DFT results

a-SiO2 (4.1 OH/nm²), bis(ethylcyclopentadienyl)ruthenium adsorbed on a full inhibitor layer of hexamethyldisilazane (bound by SiMe3(NHSiMe3) + H* → SiC3H9* + SiC3H11N; 2.8 per nm²), 1.45 nm² cell, gas at 10 Pa / transition-state theory on rev-vdW-DF2//r2SCAN+rVV10 (remark: not checked against measurements; one patch of a glass that a learned potential made; the slab has a lower form; with estimated vibrations) / log₁₀ of the equilibrium fractional surface coverage of the undissociated molecule at 250 °C, reactions excluded -10.5
amorphous Si3N4 surface with 4.3 NH2 nm⁻² and 4.3 NH nm⁻², HfCl4 adsorbed on a full inhibitor layer of butyltrihydroxysilane (bound by Si(nBu)(OH)3 + NH2* → SiC4H11O3* + NH3; 3.4 per nm²), 1.16 nm² cell, gas at 10 Pa / transition-state theory on optB88-vdW//r2SCAN+rVV10 (remark: not checked against measurements; it binds more strongly between the inhibitors; one patch of a glass that a learned potential made; rates may be too high at low temperature; the slab has a lower form; with estimated vibrations) / log₁₀ of the equilibrium fractional surface coverage of the undissociated molecule at 250 °C, reactions excluded -4.8
clean tungsten (110) surface, (cyclopentadienyl)tris(dimethylamido)hafnium adsorbed on a full inhibitor layer of trimethylamine (bound by NMe3 → C3H8N* + ½ H2; 3.4 per nm²), 1.48 nm² cell, gas at 10 Pa / transition-state theory on r2SCAN+rVV10 (remark: not checked against measurements; with estimated vibrations) / log₁₀ of the equilibrium fractional surface coverage of the undissociated molecule at 250 °C, reactions excluded -8.7
clean ruthenium (0001) surface, tetrakis(tert-butoxo)hafnium adsorbed on a full inhibitor layer of ethanol (bound by EtOH → C2H5O* + ½ H2; 5.7 per nm²), 1.57 nm² cell, gas at 10 Pa / transition-state theory on rev-vdW-DF2//r2SCAN+rVV10 (remark: not checked against measurements; with estimated vibrations) / log₁₀ of the equilibrium fractional surface coverage of the undissociated molecule at 250 °C, reactions excluded -10.9